First-principles data

Formula	Space group	Functional	Result	measured
MgGa2Se4	P-3m1	r²SCAN+rVV10	D_calc 4.74 g/cm^3; energy above the convex hull of competing phases 9 meV per atom; cohesive energy E_c 3.59 eV per atom	-
Ga1 H1 Yb1 Zn1	P4/nmm	r²SCAN	D_calc 8.50 g/cm^3; cohesive energy E_c 2.68 eV per atom; DOS(E_F) 0.572 per eV per atom	-
Al1 As1 O4	I-4	r²SCAN	D_calc 2.82 g/cm^3; energy above the convex hull of competing phases 13 meV per atom; cohesive energy E_c 5.13 eV per atom	Al1 As1 O4 (trigonal, P3121): density = 3.25 g/cm³ (298 K)
Li7 Sn3	P21/m	r²SCAN	D_calc 3.69 g/cm^3; energy above the convex hull of competing phases -2 meV per atom; cohesive energy E_c 2.51 eV per atom; DOS(E_F) 0.16 per eV per atom	density = 3.67 g/cm³ (monoclinic, from lattice constants)
half-Heusler ScPdBi	F-43m	r²SCAN	D_calc 8.84 g/cm^3; energy above the convex hull of competing phases -148 meV per atom; cohesive energy E_c 4.38 eV per atom	-
LaAlSnS4	P21	r²SCAN	D_calc 3.73 g/cm^3; energy above the convex hull of competing phases 47 meV per atom; cohesive energy E_c 4.70 eV per atom	-
C14 Laves phase ThTc2	-	GGA-PBEsol	D_calc 12.63 g/cm^3; DOS(E_F) 0.81 per eV per atom	-
Cu2ZrTeI4	I4	r²SCAN+rVV10	D_calc 5.75 g/cm^3; cohesive energy E_c 3.33 eV per atom	-